First-principles data

When Cr3GaC (110) in No. 63 (5.4 Å film) is calculated with PBEsol (remark: doubtful), the density of states within about 0.2 eV of the Fermi level is 0.790 states/eV per atom and the spin polarisation near the Fermi level is 13.67 %.